Computed values

According to rev-vdW-DF2, breakdown of CHCHCH already adsorbed on Co/Si-terminated CoSi2(110) into C2H2* and CH* (remark: this method missed its lab check; the barrier may be too low, as DFT didn't follow the whole path; a much lower path may exist) has an activation energy from the adsorbed reactant of 2.21 eV.